DFT results

RhNiLa2Ge4 [Amm2, No. 38], (001)-oriented surface, top layer Ge, then La by r2SCAN meta-GGA => avg. surface energy γs 1.38 J m⁻², half the trace of the mean surface stress tensor (tensile positive) 0.3 N/m
alpha-alumina [R-3c, No. 167], Hf_{Al}–H_{i} complex by HSE06 hybrid DFT => metastable E(2+/1+) - E_VBM 5.40 eV, metastable E_CBM - E(2+/1+) 2.70 eV, metastable E(1+/0) - E_VBM 3.16 eV, metastable E_CBM - E(1+/0) 4.95 eV